Computed values

We ran DFT (r2SCAN) on an intermetallic MnFe2Co(110) slab in Pmm2 (5.7 Å film) and found that its mean NN distance is 2.410 angstrom, its film thickness measured between the outermost atomic centers is 4.658 angstrom and its minimum distance between any two atoms is 2.376 angstrom.

We ran SCAN on a neutral N interstitial in cubic Hf3N4 (28-atom cell, N-rich) (remark: doubtful: it includes the strain energy of another functional's geometry) and found that its defect formation enthalpy ΔHf is 4.0 eV.

When an intermetallic Mg3Au2Zn2(100) slab in Cmmm (10.1 Å film) is calculated with DFT (r2SCAN), the mean NN distance is 2.657 angstrom, the film thickness measured between the outermost atomic centers is 8.662 angstrom and the minimum distance between any two atoms is 2.445 angstrom.

We ran DFT (LDA) on Cd on the Ca site in tetragonal CaSi2 (1 in 18) and found that its near-Fermi-level density of states (DOS, window half-width ≈ 0.4 eV) is 0.309 states/eV per atom.

When Li on the Pd site (next to 4 Au, 7 Pd and 1 W) in intermetallic WPd4Au in Pmmm (1 in 24) is calculated with hybrid DFT (HSE06), the near-Fermi-level density of states (DOS, window half-width ≈ 0.4 eV) is 0.408 states/eV per atom.

We ran r2SCAN+SOC on PtAgCu2 in I4/mmm and found that its near-Fermi-level density of states (DOS, window half-width ≈ 0.2 eV) is 0.275 states/eV per atom and its ⟨vF⟩ is 8.437 10⁵ m/s.

We ran DFT-PBEsol on In substituting for Sn in ScFe2SnO6 in R3 (1 in 4) and found that its substitution energy is -0.3 eV.

When TiRuO3 in P21/m is calculated with DFT (r2SCAN) (remark: doubtful), the me* is 1.33 m0.

When MgNi2P2 (magnesium nickel phosphide) in I4/mmm is calculated with DFT (r2SCAN), the calculated Eg is 0.0 eV.

When a neutral W vacancy in W2Mo13 in P-1 (30-atom cell, Mo-rich) is calculated with DFT (r2SCAN), the defect formation enthalpy ΔHf is 3.2 eV.

We ran MACE-MPA-0 (machine-learned potential) on intermetallic Ru3Rh2Co5 in P3m1 and found that its elastic stiffness constant C44 is 97.35 GPa and its Poisson's ratio (Voigt–Reuss–Hill average) is 0.281.

We ran DFT (r2SCAN) on an intermetallic TaIr(100) slab in Pmma (6.9 Å film) and found that its mean NN distance is 2.701 angstrom, its film thickness measured between the outermost atomic centers is 4.639 angstrom and its minimum distance between any two atoms is 2.654 angstrom.